First-principles data

α-cristobalite SiO2(101) with a single-silanol density of 4.9 nm⁻², band of the O-H stretch of weakly hydrogen-bonded OH bonded to Si (the lower in wavenumber of 2 such; one mode per cell) at the reacting site before the step Al-O-H* + HfCl4 → Al-O-HfCl3* + HCl (earlier: AlMe3 monomer binds at O-H and loses Me as CH4, then H2O replaces the grafted group's Me with OH, releasing CH4 (twice)), A_cell = 1.6 nm² by r2SCAN+rVV10 => average length of the stretching bonds 0.968 Å, axial component of the bond's Cartesian interatomic force constant 47.3 eV/Å², d(H···O) 2.36 Å
(110) ZnF2 with one additional ZnF2 unit, reaction Zn* + 2 F* + 2 HBr(g) → ZnBr2(g) + 2 HF(g) at the added Zn atom (originally bonded to 5 F), A = 1.65 nm² per surface cell by r2SCAN+rVV10 (remark: this method missed its lab check on which materials etch) => ΔE_rxn per atom removed (overall reaction) 0.91 eV